1. gas-phase reaction BiH2 → BiH + H: a collision-limit estimate on CCSD(T)//PBE0-D3(BJ) (remark: not checked against measurements; spin-orbit coupling is treated only roughly) log10 of an upper bound on the high-pressure rate constant in s⁻¹ at 200 °C -7.3, log10 of an upper bound on the high-pressure rate constant in s⁻¹ at 300 °C -3.4, log10 of an upper bound on the high-pressure rate constant in s⁻¹ at 400 °C -0.6
2. amorphous Si3N4 surface with 4.3 NH2 and 4.3 NH groups per nm², surface N atom (bonded to 3 Si; 3.7 Å below the adsorbate-free surface's top heavy atom) beside intact adsorbed ZrCp(NMe2)3, θ = 0.86 nm⁻²: HSE06 ΔSCF on r2SCAN+rVV10 geometries (remark: its lab check passed, but had no case like this; one small patch, and a learned potential made the glass; the surface is metastable, as it has a lower form; partly dissociated, with a bond stretched by over 18%; a bond of the surface opens) EB(N 1s) (adsorbate-free surface E_vac = 0, calibrated to one experimental line) 401.30 eV, N 1s chemical shift referenced to the substrate's own N 1s line 0.23 eV
3. bcc Ta(110) / bcc W(110) junction, bottom-up layer order, up to 2.1% applied strain, close-packed rows parallel: PBEsol + Landauer transport (remark: the same calculation in r2SCAN missed its lab check; an idealized interface) area-specific resistance 1.03 fΩ m², mean reflection coefficient for electrons arriving from the bottom Ta layer 70.2 %, average probability that an electron coming from the upper W is reflected 40.0 %, area-normalized Landauer conductance 0.5333 ×10¹⁵ S/m²
4. gaseous RuCl2(CO)4, name: tetracarbonyldichlororuthenium: ωB97M-V without VV10//ωB97X-D3(BJ) (remark: not checked against measurements) mean static electronic polarisability 18.1 Å3